Calculated properties

## Rb2CuAgHfTe4 in C222
SCAN results
remark: doubtful: it includes the strain energy of another functional's geometry
Rb2Cu2HfTe4–Rb2Ag2HfTe4 mixing energy (C222 endmembers as reference): -1.924 meV atom⁻¹